Simulation summary

Within PBEsol, the neutral Mn(In) defect in Mn-Rh-In compound MnRh2In (space group #123) (under -1% of biaxial strain in the (001) plane, 32-atom cell, from the pure elements) is found to have an energy of formation of 0.7 eV.

The (100) facet of Cr-Pd compound CrPd8 (space group #139) (8.2 Å film) was studied in HSE06 (remark: not the ground state), where its theoretical energy gap equals 0.0 eV.

The Fe(W) defect (next to 4 V and 4 W) in Nb-V-W compound NbVW2 (space group #216) (6.25% Fe) was studied in optB88-vdW, where its DOS near EF (about ±0.4 eV) equals 0.788 states/eV per atom.

Within PET-MAD-S 1.6 (machine-learned potential), KLaSSe (space group #160) is found to have an elastic tensor component C44 of 22.30 GPa, a νH of 0.245, a longitudinal sound velocity vl (polycrystalline) of 4.096 km s⁻¹, a transverse elastic wave velocity in the polycrystal of 2.381 km s⁻¹ and a ΘD (elastic) of 251.6 K.

Within r²SCAN, the Mg(Ge) defect in yttrium germanide Y5Ge3 (space group #193) (1 in 12) is found to have a unit cell dimension a of 8.540 angstrom, a unit-cell parameter c of 6.465 angstrom, a mean distance between the dopant and its 11 nearest neighbours of 3.279 angstrom and a change in average atomic volume of 1.579 %.

Rb2Si2Se5 (space group C2/c) was studied in HSE06 (remark: doubtful: it includes the strain energy of another functional's geometry), where its formation energy per atom equals -0.9 eV/atom.

The (110) facet of La-Sc-In compound LaSc2In3 (space group #123) (10.2 Å film) was studied in PBEsol, where its workfunction equals 3.4 eV.

PtGaS (space group P21) was studied in PBEsol, where its formation energy per atom equals -0.6 eV/atom.

the rubidium silver arsenide Rb5AgAs2 (space group #166) was studied in r²SCAN, where its formation energy per atom equals -0.4 eV/atom.

Within PBEsol, a thin (11-20)-oriented layer of Ir-Co-Al compound Ir2CoAl (about 8 Å thick, with Zn for the outermost Al) is found to have a workfunction of 4.7 eV.

The In(Ga) defect in Al4Ga2P3Sb3 (space group #115) (25% In) was studied in HSE06, where its theoretical largest spacing between adjacent energy levels near the Fermi level equals 0.987 eV and its theoretical ε(lowest unoccupied) − ε(highest occupied) equals 0.987 eV.

A neutral In vacancy (site 3 of 4) in Ba2In5Al3 (space group P-4m2) (30-atom cell) was studied in PBEsol, where its DOS near EF (about ±0.4 eV) equals 0.344 states/eV per atom.